Simulation summary

We ran r²SCAN on TaScYb2O6 (P-1, #2) and found that its r2SCAN-calculated ε_inf is 11.50.
When Na2PdSe2 (Cmc21) is calculated with r²SCAN, the r2SCAN-calculated ε_inf is 7.38.